First-principles data

- an O vacancy in amorphous InGaZnO4 of low density (5.24 g/cm³), 168-atom sample no. 5: DD-PBE0 + transition-state theory with r²SCAN prefactors (remark: a learned potential made the glass; not checked against measurements; corrected for the glass's own relaxation) log10 of the diffusivity's Arrhenius prefactor in cm²/s (charge +2, 100 to 400 °C) 0.2
- bixbyite diindium trioxide, V_In-Mo_In pair, charge +1, spin 1/2, on the In site with 6 O at a mean 2.18 Å and the In site with 6 O at a mean 2.19 Å, about C1 symmetry, nucleus: In with 6 O at 2.15 to 2.20 Å, 4.51 Å from the atom with the most spin: r²SCAN on HSE06 geometries (remark: this charge is never the stable one) quadrupole coupling eQVzz/h of ¹¹⁵In 136 MHz, net spin on the atom (in its Voronoi cell) 0.000 electrons
- ordered Hf0.5Zr0.5O2 [Pc], H_i-La_Hf pair, polar orthorhombic phase, Hf and Zr in alternate (001) planes, charge -2, atom: O with 2 Zr at 2.07 to 2.29 Å, 1 Hf at 2.14 Å, 1 La at 2.31 Å and 2 O at 2.38 to 2.39 Å, 2.2 Å from the defect: r²SCAN ΔSCF (remark: such values missed their lab check) core-level O 1s binding-energy shift (relative to the same site in the perfect crystal) -0.38 eV, core-level O 1s binding-energy shift (relative to the mean over O's sites in the perfect crystal) -0.60 eV, initial-state part of the O 1s shift (relative to the same site in the perfect crystal) -0.32 eV, final-state (screening) part of the O 1s shift (relative to the same site in the perfect crystal) -0.06 eV
- (0001) surface of β-Si3N4 covered with NH2 (6.0 nm⁻²) and NH (6.0 nm⁻²), reaction N-Ta(NtBu)(NEt2)2* + N2H4 → N-Ta(NtBu)(NEt2)(NHNH2)* + HNEt2 (co-reactant's ligand exchange; following N-H* + Ta(NtBu)(NEt2)3 → N-Ta(NtBu)(NEt2)2* + HNEt2; the grafted Ta is bonded to one NH of the surface), computational cell spanning 1.50 nm^2: HSE06-D3(BJ)//r²SCAN+rVV10 (remark: r2SCAN+rVV10 missed its lab check on barriers; a higher saddle may lie on the way; includes a rearrangement after desorption) overall barrier (largest rise from any state to a later one, desorption included) 1.06 eV
- AlN (aluminium nitride) [P63mc], brittle cleavage on a (10-10) plane containing an interstitial nickel layer, WZ phase, Ni coverage of the plane 1.62 nm⁻² = 1 per 4 primitive surface cells, cell charge q = 0, interlayer distance at the cut 1.79 Å, both surfaces Al–N terminated: r²SCAN (remark: not checked against measurements) change in the rigid work of separation per Ni atom (from the pure crystal's) -1.97 eV, peak traction (in rigid separation) 38.3 GPa, relative change in the peak traction (from the pure crystal's) -13.9 %
- alpha-aluminum(III) oxide [R-3c], Si_Al-Mg_Al pair, charge +1, spin 1/2, about C1 symmetry, nucleus: Al with 6 O at 1.85 to 1.95 Å, 1.94 Å from the atom with the most spin: HSE (remark: the isotropic part lacks core polarization) principal ²⁷Al hyperfine value (smallest in size) -13.0 MHz, principal ²⁷Al hyperfine value (middle in size) -15.8 MHz, principal ²⁷Al hyperfine value (largest in size) -15.9 MHz
- c-elemental silicon, V_Si-S_Si pair, most favourable atomic arrangement for each defect charge: HSE change in formation energy at a hydrostatic volume change of -1.5% (charge +1, Fermi level at the valence band top) -156 meV, change in formation energy at a hydrostatic volume change of +1.5% (charge +1, Fermi level at the valence band top) 128 meV, change in formation energy at -2% biaxial strain in the (001) plane in the most favourable orientation (charge +1, Fermi level at the valence band top) -443 meV, change in formation energy at +2% biaxial strain in the (001) plane in the most favourable orientation (charge +1, Fermi level at the valence band top) 236 meV, change in formation energy at -1% strain under uniaxial stress along [110] in the most favourable orientation (charge +1, Fermi level at the valence band top) -163 meV, change in formation energy at +1% strain under uniaxial stress along [110] in the most favourable orientation (charge +1, Fermi level at the valence band top) 15 meV
- gaseous MnCp(CO)2(CNMe)⁺, doublet, cation of: dicarbonyl(cyclopentadienyl)(methyl isocyanide)manganese: ωB97X-D3(BJ) Hirshfeld spin population on each carbonyl ligand 0.00, Hirshfeld spin population on the methyl isocyanide ligand 0.06
- TiSi2 (titanium disilicide) [Cmcm], Mo in solid solution, chemical potentials bounded by the elemental phases or spontaneous vacancy formation, competing compounds not considered: optB86b-vdW on r²SCAN geometries (remark: the same calculation in r2SCAN missed its lab check) equilibrium activation energy of diffusion by Ti vacancies, from its most stable site (Ti-rich) 8.54 eV, equilibrium activation energy of diffusion by Ti vacancies, from its most stable site (Si-rich) 6.03 eV
- substitutionally Sb-doped Zn2SnO4 (P4122) (25% of Sn sites, 3.1×10²¹ cm⁻³), neutral dopants arranged periodically, fixed undoped r2SCAN cell, without spin-orbit interaction: HSE06 on r²SCAN geometries (remark: this method missed its lab check) rise of the absorption edge (undoped host with as many electrons in rigid bands) 1.940 eV, optical effective mass (undoped host with as many electrons in rigid bands) 0.567 m_e, unscreened plasma energy (undoped host with as many electrons in rigid bands) 2.74 eV
- amorphous In-Ga-Zn-O (In:Ga:Zn = 3:1:1), In atom (bonded to 6 O; 3.51 Å from the defect) at an O vacancy (charge 0; the missing O was bonded to 3 In and 1 Zn; nearest metals In at 2.0 Å, In at 2.1 Å, Zn at 2.5 Å, In at 2.7 Å and Zn at 2.9 Å): r²SCAN (remark: not checked against measurements; a learned potential made the glass; it may ionize in a larger cell; with the core hole its sign may differ) initial-state In 1s binding-energy shift (relative to its element's mean in the defect-free film) -0.21 eV, initial-state In 1s binding-energy shift (relative to the same atom without the defect) 0.01 eV
- amorphous In-Ga-Zn oxide (In:Ga:Zn = 1:1:4), O atom (bonded to 2 In and 2 Zn; 3.00 Å from the defect) at interstitial H (charge -1; as H on metal; nearest metals Zn at 1.7 Å, In at 2.0 Å, Zn at 2.8 Å, In at 3.3 Å and Zn at 3.4 Å): LAK on r²SCAN geometries (remark: such values missed their lab check; a learned potential made the glass; usually not the lowest form at this charge) quadrupole coupling C_Q of ¹⁷O 3.01 MHz